Q: What does r2SCAN give for the YIn$_{24}$Al$_{7}$N$_{32}$ (001) surface (space group No. 1)?
A: The surface energy is 1.53 J/m².

Task: estimate the r²SCAN+rVV10 result for ordered Mg$_{0.5}$Cd$_{0.5}$Se (space group No. 122).
Answer: K$_{0}$ 52 GPa

Q: What does HSE06 give for Sr$_{2}$La$_{8}$Si$_{5}$CO$_{26}$ (space group No. 1)?
A: The calculated band-gap energy is 6.50 eV.

Q: What does G0W0 with spin-orbit coupling give for K2(SH)I (space group P21/m)?
A: The calculated band-gap energy is 6.11 eV.

Q: What does r²SCAN+rVV10 give for the Pb$_{3}$GeTe$_{4}$ (100) surface (space group No. 221) (remark: from the mean of two faces 0.6 eV apart; the crystal distorts in a learned potential)?
A: The χ (semilocal DFT) is 4.02 eV and the ionization energy (IE) calculated with a semilocal XC functional is 4.40 eV.

Task: estimate the r2SCAN result for Hf$_{5}$NbN$_{6}$ (space group No. 12).
Answer: atomic volume 11.5 Å^3/atom

Task: estimate the derived from HSE06, and from the study of self-trapping (r²SCAN+rVV10, with the carrier's self-interaction removed), with any spin-orbit correction result for CuC$_{6}$O$_{2}$NH$_{4}$ (space group No. 43).
Answer: calculated separation of the self-trapped hole level from the CBM (any SOC correction included in the gap) 0.97 eV

Q: What does r2SCAN give for BiRu$_{2}$O$_{6}$ (space group No. 162)?
A: The density ρ is 7.31 g/cm3, the signed distance to the hull of all other phases (positive above) is 28 meV per atom and the cohesion energy is 4.71 eV per atom.

Task: estimate the r2SCAN result for HfAgGa$_{2}$ (space group No. 123).
Answer: ΔH$_{f}$ -0.31 eV per atom

Task: estimate the r2SCAN result for HfNb$_{2}$C$_{3}$ (space group No. 164).
Answer: K$_{0}$ 289 GPa

Task: estimate the r2SCAN result for Mn$_{2}$Ru$_{7}$ (space group No. 164).
Answer: K$_{0}$ 235 GPa

Q: What does r2SCAN give for Sr$_{2}$NiIrO$_{6}$ (space group No. 87)?
A: The ΔH$_{f}$ is -1.94 eV per atom.

Q: What does r2SCAN give for YAg$_{2}$In (space group No. 225)?
A: The shear elastic modulus is 27 GPa and the modulus of elasticity is 74 GPa.

Q: What does r2SCAN give for the ThTaC$_{2}$ (10$\bar{1}$4) surface (space group No. 166)?
A: The work function φ is 2.69 eV.

Task: estimate the r2SCAN result for Sc$_{6}$FeAs$_{2}$ (space group No. 189).
Answer: atomic volume 20.0 Å^3/atom

Q: What does r²SCAN+rVV10 give for NaLi$_{2}$Sb (space group No. 225)?
A: The hydrogenic donor ionization energy E$_{D}$ is 20.6 meV, the donor Bohr radius is 23.4 Å and the total (electronic + ionic) dielectric constant ε$_{0}$ for screening of a point charge is 14.7.

Task: estimate the r²SCAN+U result for Sr$_{16}$Ni$_{15}$OsO$_{48}$ (space group No. 8).
Answer: magnetic moment per atom 0.00 μB/atom

Task: estimate the r²SCAN+rVV10 result for Cs$_{6}$MgO$_{4}$ (space group No. 186).
Answer: density ρ 5.36 g/cm3, signed distance to the hull of all other phases (positive above) 48 meV per atom and cohesion energy 3.11 eV per atom

Task: estimate the an optimally tuned hybrid result for Pr$_{2}$(CN$_{2}$)NBr (space group No. 65) (remark: 4f levels left out).
Answer: calculated band-gap energy 2.64 eV

Task: estimate the r2SCAN result for the BaPtSn$_{3}$ (100) surface (space group No. 107).
Answer: work function φ 3.74 eV

Q: What does r2SCAN give for a dilute Se solute in TiTaC2 (space group R-3m)?
A: The heat of solution of selenium on the carbon sublattice is 1.94 eV, the C-site substitutional solution enthalpy of Se at solute saturation is 3.39 eV and the relaxation volume of Se on the C site is 13.5 Å3.

Task: estimate the r²SCAN+U result for Cu$_{3}$ZnV$_{4}$O$_{14}$ (space group No. 1).
Answer: density ρ 3.88 g/cm3 and signed distance to the hull of all other phases (positive above) 2 meV per atom

Q: What does r²SCAN+rVV10 give for Bi$_{8}$MoAs$_{7}$S$_{24}$ (space group No. 1)?
A: The shear elastic modulus is 18 GPa and the modulus of elasticity is 43 GPa.

Task: estimate the HSE06 result for Y$_{4}$Cu$_{4}$W$_{7}$O$_{28}$(SO$_{4}$) (space group No. 1).
Answer: calculated band-gap energy 2.73 eV